Calculated properties

We ran r2SCAN+rVV10 on monoclinic PtP2S6 (C2) and found that its elastic tensor component C11 is 116 GPa, its elastic tensor component C12 is 30.9 GPa, its elastic tensor component C13 is 5.8 GPa, its elastic tensor component C22 is 117 GPa, its elastic tensor component C23 is 6.2 GPa and its elastic tensor component C33 is 34.9 GPa.
When orthorhombic Sr2AuF6 (Cmce) is calculated with r2SCAN, the elastic tensor component C44 is 29.3 GPa, the elastic tensor component C55 is 26.7 GPa and the elastic tensor component C66 is 27.0 GPa.
We ran r2SCAN on monoclinic SrMg2Ga2N4 (Cm) and found that its elastic tensor component C46 is -1.8 GPa.
When NiIrO4 (Cmmm) is calculated with r2SCAN+U, the elastic tensor component C44 is 72.8 GPa, the elastic tensor component C55 is 120 GPa and the elastic tensor component C66 is 30.8 GPa.